Simulation summary

We ran r2SCAN on La substituting for Y in YPd7 in Fm-3m (1 in 4) and found that its density of states within about 0.4 eV of the Fermi level is 1.024 states/eV per atom.

We ran PBEsol on a neutral vacancy on the gold sublattice (V_Au) in Ba5Pd2Au in Fmmm (32-atom simulation cell, with respect to the elemental phases) (remark: doubtful: it relaxed to a cell whose proportions differ from the given one's by over 8%) and found that its formation energy is 1.7 eV.

When bismuth incorporated on the silicon sublattice (Bi_Si) in La3CuSiS7 in P6_3 (site fraction 1/4) is calculated with r2SCAN+D3(BJ)-ATM, the calculated widest gap near the Fermi level is 1.279 eV and the calculated gap between filled and empty levels is 0.308 eV.

When CaYPS in R3m is calculated with MACE-MPA-0 (machine-learned potential), the volume is 23 Å³ per atom.

When carbon incorporated on the nitrogen sublattice (C_N) (next to 4 Cr, 1 Mo and 1 Ta) in TaMo2CrN2 in P4mm (site fraction 1/8) is calculated with HSE06 (remark: doubtful), the net spin moment of the cell is 7.278 μB and the largest spin moment on one atom is 2.562 μB.

When TiNb4 (001) in C2/m (8.3 Å slab) is calculated with N12 (remark: doubtful: it includes the strain energy of another functional's geometry), the surface energy is 2.7 J/m².

When zinc incorporated on the gallium sublattice (Zn_Ga) in Ca4Ag2InGa in R-3m (site fraction 1/4) is calculated with optPBE-vdW (remark: doubtful: it includes the strain energy of another functional's geometry), the substitution energy is 0.3 eV.

We ran rev-vdW-DF2 on HfSSe in P3m1 and found that its calculated gap between filled and empty levels is 0.193 eV.

We ran HISS on V5Mo3 (110) in P4/mmm (6.4 Å slab) and found that its work function is 4.9 eV.

We ran PET-OMat-S (machine-learned potential) on FePt2Ni (100) in I-4m2 (9.3 Å slab) and found that its surface energy is 2.1 J/m².

We ran HSE06 on Sr2MgRhO6 (100) in I4/m (5.5 Å slab) (remark: not the ground state) and found that its largest spin moment on one atom is 1.018 μB.

We ran PET-MAD-S 1.6 (machine-learned potential) on PdPt3Sn8 in Pm-3m and found that its shear modulus (Hill average) is 21.43 GPa, its Young's modulus (Hill average) is 58.96 GPa, its highest zone-centre vibration of the computed cell is 156.9 cm⁻¹, its energy of mixing from PtSn2 and PdSn2 in the Fm-3m structure is 4.036 meV/atom, its Poisson's ratio (Hill average) is 0.376 and its longitudinal speed of sound in a polycrystal is 3.285 km/s.

We ran r2SCAN on HfPdNi (100) in I4mm (8.2 Å slab) and found that its work function is 4.0 eV.

When namansilite (NaMnSi2O6) is calculated with HSE06, the largest spin moment on one atom is 3.756 μB.

We ran HSEsol on the (100) surface of CdHg2SeO6 in P-1 (11.9 Å film) and found that its ionization energy is 8.0 eV.

When Ti5Ta (10-10) in P-62m (4.3 Å slab) is calculated with r2SCAN, the density of states within about 0.2 eV of the Fermi level is 2.206 states/eV per atom.